* InBi (space group P63mc): r2SCAN+rVV10 formation energy per atom -0.03 eV/atom